DFT results

crystal, case, method, remark, result
cubic diamond (carbon), "Ag_C, net magnetization 3 μB (q = 0), 2 μB (q = -1)", HISS, the spin is unsure; such values missed their lab check, "classical (Franck-Condon) emission energy for radiative electron capture at charge 0 2.14 eV; vertical electron photoionization energy of the defect in charge state -1 2.38 eV; E_em for hole capture at q = -1 (vertical, if radiative) 3.63 eV; vertical valence-band-to-defect transition energy, initial charge 0 3.88 eV"
rhombohedral perovskite lanthanum aluminate, "Fe_Al, net magnetization 3 μB (q = +2), 2 μB (q = +1)", HSE, the spin is unsure; such energies were too low in their lab check, "classical (Franck-Condon) emission energy for radiative electron capture at charge +2 3.84 eV; vertical electron photoionization energy of the defect in charge state +1 5.31 eV; E_em for hole capture at q = +1 (vertical, if radiative) 0.16 eV; vertical valence-band-to-defect transition energy, initial charge +2 1.63 eV"